DFT results

HSE06@PBE run on AlGa2N3 in Cmc21, (100) surface plane, film 4.7 angstroms in thickness finished: CBM depth below vacuum = 3.67 eV
PET-OMat-S (machine-learned potential) run on HfTi5Nb2N8 in I4/mmm finished: formation energy from the elements = -1.56 eV/atom
OFR2 run on CaY2Cu in P4/mmm finished: near-Fermi-level density of states (DOS, window half-width ≈ 0.2 eV) = 1.050 states/eV per atom, ⟨v_F⟩ = 2.629 10⁵ m/s
PBEsol+DMFT run on Fe11Co in P-6m2, Ga substituting for Fe (site 1 of 6), 9.09% Ga finished: largest local d moment surviving at long times in the paramagnet = 0.568 μB, largest instantaneous d-electron local moment = 1.915 μB
mBEEF run on Mg6CdZnO8 in Cmmm, Ca(Mg) (site 2 of 2), sublattice concentration 1/12 (remark: doubtful: it includes the strain energy of another functional's geometry) finished: substitutional energy = 0.55 eV
AK13 run on In2Al2Se3Te in Pm finished: harmonic mean of the directional hole effective masses = 0.608 m0
LDA run on Ti3Ru3IrPt2Sn3 in Imm2 (remark: doubtful: it includes the strain energy of another functional's geometry) finished: formation energy referenced to the I-4m2 phases of TiRuIrSn and TiRuPtSn = -3.438 meV/atom
r²SCAN run on HfNiGe2 in Pmn21, (100) surface plane, film 5.8 angstroms in thickness finished: average nearest-neighbour interatomic distance = 2.459 angstrom, film thickness (nucleus to nucleus) = 4.473 angstrom, smallest interatomic separation = 2.267 angstrom
PET-OMAD-S+D3(BJ) (machine-learned potential) run on In5Ga2P5As2 in Imm2, Sb substituting for As (next to 4 In), 1 in 4 finished: substitutional energy = 0.55 eV
HISS run on Ca2IrCuN in P4/mmm finished: near-Fermi-level density of states (DOS, window half-width ≈ 0.4 eV) = 0.312 states/eV per atom
HSE06 run on Ag2SiTe3 in P21/c, (010) surface, 7.3 Å film finished: calculated energy gap = 0.91 eV
r2SCAN+rVV10+SOC run on CaMgGa2 in P4/mmm, Pb(Ga), sublattice concentration 1/16 finished: near-Fermi-level density of states (DOS, window half-width ≈ 0.4 eV) = 0.317 states/eV per atom
HSE06 run on Sc6CuTe2 in P-62m, I substituting for Te, 1 in 6 finished: substitutional energy = 1.49 eV
r2SCAN+rVV10 run on Mn2AlSi in I4/mmm finished: V/N = 12.3 A^3/atom
r2SCAN+D3(BJ) run on Zr2Ru3PdSi3 in Amm2, (010) surface plane, film 5.4 angstroms in thickness finished: surface energy = 2.79 J/m^2
HSE06 run on YRhNiB2C in I-4m2, neutral C interstitial, 30-atom cell finished: near-Fermi-level density of states (DOS, window half-width ≈ 0.4 eV) = 0.212 states/eV per atom